rSCAN predicts that MnCo2Pb (Fm-3m) has a formation energy of 0.15 eV atom⁻¹. r2SCAN+SOC gives GeSi8C (R3m) a formation energy of 0.20 eV atom⁻¹.